DFT results

r2SCAN gives monoclinic Cu₂CdSiTeSe₃ (space group Cm) a mean vibrational wavenumber of the Cu sublattice of 115 cm-1, a mean vibrational wavenumber of the Cd sublattice of 94 cm-1, a mean vibrational wavenumber of the Si sublattice of 336 cm-1, a mean vibrational wavenumber of the Te sublattice of 121 cm-1 and a mean vibrational wavenumber of the Se sublattice of 155 cm-1. r2SCAN predicts that orthorhombic SrPdGa₃ (space group Cmcm) has a high-energy cut-off of the phonon spectrum of 27 meV. r2SCAN+rVV10 gives Ca3In2As4 (space group Pnnm) (remark: without LO-TO splitting) a maximum zone-center phonon frequency (no LO-TO splitting) of 248 cm-1. r2SCAN predicts that monoclinic Ca₂B₂O₅ (space group P2₁/c) (T = 600 K) has a κL along a in a single 100 nm grain of 2.2 W/(m K), a κL along b in a single 100 nm grain of 1.8 W/(m K) and a κL ∥ c (within one 100 nm grain) of 1.8 W/(m K). HSE06 + spin-orbit coupling predicts that holes in CsCa(NO2)3 (space group R3) (remark: The holes are so heavy that they may hop rather than move in bands, which the calculation assumes) has a thermopower S with 1e+18 carriers/cm³ at 300 K of 784 uV/K, a thermopower S with 1e+19 carriers/cm³ at 300 K of 586 uV/K, a thermopower S with 1e+20 carriers/cm³ at 300 K of 388 uV/K and a thermopower S with 1e+21 carriers/cm³ at 300 K of 194 uV/K. r2SCAN gives orthorhombic NaLiSe (space group Pnma) (T = 300 K) a frequency at 50% cumulative lattice thermal conductivity of 68 cm-1 and a frequency at 90% cumulative lattice thermal conductivity of 115 cm-1. r2SCAN predicts that Na5OsO6 (space group C2/m) has a volume of 11.8 A^3/atom. r2SCAN+U and HSE06 gives Sr2CrSnO6 (space group C2/m) a frequency of the strongest IR mode of 242 cm-1, a band strength A of the most intense IR absorption of 1973 km/mol, a combined IR intensity of all vibrational modes of 12223 km/mol and a maximum polar-mode LO frequency ωLO of 784 cm-1.